{"formula": "Ga-doped 4H-SiC (P6₃mc, 1.0×10²¹ cm⁻³, 2.08% of Si sites substituted)", "case": "neutral dopants periodically arranged on hexagonal sites (4 C neighbors, symmetry 3m), undoped lattice constants from r2SCAN, SOC omitted", "xc": "LAK on r²SCAN geometries", "remark": "the same calculation in HSE06 missed its lab check; another form is close in energy, and other methods may prefer it", "hole optical mass from rigid-band filling of the pure host to the same carrier concentration [m_0]": 1.07, "rigid-band unscreened plasma energy of the pristine host at equal hole density [eV]": 1.14}
{"formula": "low-density non-crystalline InGaZnO₄ (mass density 5.24 g/cm³)", "case": "Ga atom (bonded to 4 O; 3.47 Å from the defect) at an O vacancy holding one H (charge +1; as H on metal; the missing O was bonded to 2 Ga and 1 Zn; nearest metals Ga at 1.9 Å, Zn at 2.7 Å, Ga at 3.1 Å, Zn at 3.2 Å and Ga at 3.3 Å)", "xc": "HSE06 on r²SCAN geometries", "remark": "such values missed their lab check; a learned potential made the glass; the sign means little, as η is near 1", "⁷¹Ga quadrupole coupling constant (C_Q) [MHz]": -21.4}